Calculated properties

Zr3S4 (Cmmm), +3% biaxial strain in the (100) plane, other dimensions held; GGA-PBE (remark: doubtful); E_strain 22.71 meV/atom